Calculations on Ca1 O6 Sr1 Ti2 (I$\bar{4}$2m, tetragonal) (at 4 gigapascals) with HSE06 yield a theoretical band gap of 3.73 eV.
With GGA-PBEsol, we obtain for Cd2Hg3S2Te3 (Imm2) (at 1.5 GPa) a volume of 23.9 Å³ per atom.
With GGA-PBEsol, we obtain for In1 Mg4 Pd3 (P4/mmm, tetragonal) (uniaxial strain ∥ [001]: -2.4%) a volume of 16.8 Å³ per atom.
With BLYP, we obtain for Co1 La1 Ni4 (Cmmm, orthorhombic) a density of states within about 0.2 eV of the Fermi level of 1.178 states/eV per atom, a spin polarisation near the Fermi level of -64.96 % and a largest spin moment on one atom of 1.324 μB.